HSE06 ΔSCF on r²SCAN+rVV10 geometries predicts that an N atom (bonded to H, C and N; donating an H bond to O) of intact adsorbed 1,2,4-triazole on hydroxyl-covered monoclinic ZrO2(-111) with a bridging OH density of 4.5 × 10¹⁴ cm⁻² (adsorbate coverage of 0.75 per nm²) (remark: its lab check passed, but had no case like this) has a core-level N 1s binding energy (from the vacuum level of the adsorbate-free surface, calibrated to one measured line) of 406.29 eV.
harmonic transition-state theory on optB88-vdW//rev-vdW-DF2 gives the surface reaction RhF6_ads → RhF5_ads + F_ads on Rh(111) with 9.9 × 10¹⁴ cm⁻² of preadsorbed Si (cell cross-section 1.01 nm^2) (remark: the same calculation in rev-vdW-DF2 missed its lab check on clean surfaces' barriers; may be too fast, as any rise to the separated fragments isn't counted; further bonds break past the saddle) a log10 of the reaction probability per collision from the gas (300 °C) of 0.0.
r²SCAN predicts that a Ga atom (bonded to 5 O; to 4 O without the defect; 1.87 Å from the defect) at an O vacancy (charge +2; the missing O was bonded to 3 Ga; nearest metals Ga at 1.9 Å, Ga at 1.9 Å, Ga at 2.1 Å, Ga at 3.2 Å and Zn at 3.5 Å) in amorphous Ga-Zn oxide (Ga:Zn = 2:1) (remark: such values missed their lab check; a learned potential made the glass; includes a lasting rearrangement of the glass) has a quadrupole coupling C_Q of ⁷¹Ga of 19.3 MHz and a field-gradient asymmetry η of 0.23.
RPBE on rescaled rev-vdW-DF2 geometries predicts that subsurface sulfur occupying an interstitial position in Cu(100) (1.7 S/nm², most stable site at a depth of 2.15–4.3 Å) (remark: the same calculation in rev-vdW-DF2 missed its lab check on pure metals) has an absorption energy (S taken from gaseous H2S minus H2, negative if exothermic) of 2.56 eV and an energy relative to S on the surface of 3.92 eV.